{"compound": "In₂NaAsSe₂", "space_group": "I4̄m2, #119", "method": "r2SCAN+rVV10", "formation energy from the elements [eV atom⁻¹]": -0.75}
{"compound": "Ba₃GeO₅", "space_group": "I4/mcm, #140", "method": "r2SCANh", "formation energy from the elements [eV atom⁻¹]": -2.74}
{"compound": "Ga16Ge8OS7", "space_group": "I-4", "method": "r2SCANh", "formation energy from the elements [eV atom⁻¹]": -0.40}
{"compound": "Ga₆Pd", "space_group": "Cmcm, #63", "method": "r2SCAN", "formation energy from the elements [eV atom⁻¹]": -0.14}
{"compound": "LuAuAl", "space_group": "Pnma", "method": "r2SCAN", "formation energy from the elements [eV atom⁻¹]": -0.84}
{"compound": "ThSm₃As₄", "space_group": "Cmmm, #65", "method": "r2SCAN+rVV10", "formation energy from the elements [eV atom⁻¹]": -1.80}
{"compound": "BiIn₂Te", "space_group": "P3̄m1, #164", "method": "r2SCAN", "formation energy from the elements [eV atom⁻¹]": -0.23}
{"compound": "Mo₃Zn₂K₂O₁₂", "space_group": "P2₁/c, #14", "method": "r2SCAN+U", "formation energy from the elements [eV atom⁻¹]": -2.03}